Computed values

hybrid DFT (HSE06) predicts that the (11-20) trigonal Cd2 Mg2 S3 Te1 surface (P3m1, trigonal) (4.2 Å film) has a mean distance to the nearest neighbour of 2.450 Å, a distance between the film's outermost nuclei of 3.266 Å and a shortest distance between two atoms of 2.364 Å.

DFT (r2SCAN) predicts that the (100) monoclinic Ge3 La1 Pt1 surface (P2/m, monoclinic) (12.7 Å film) has a mean distance to the nearest neighbour of 2.587 Å, a distance between the film's outermost nuclei of 13.26 Å and a shortest distance between two atoms of 2.374 Å.

DFT (PBEsol) predicts that a (100) film of Ga2 Nb2 Ti1 (about 14 Å thick (on the ordered crystal's own axes), with Al for the outermost Ga) has a mean distance to the nearest neighbour of 2.577 Å, a height between the outermost atoms of 12.43 Å and a distance from a replaced site to the nearest atom of the rest of the film of 2.516 Å.

DFT (PBEsol) predicts that the (001) monoclinic Co2 Ni2 Pt1 surface (C2/m, monoclinic) (8.1 Å film) has a mean distance to the nearest neighbour of 2.418 Å, a distance between the film's outermost nuclei of 6.941 Å and a shortest distance between two atoms of 2.375 Å.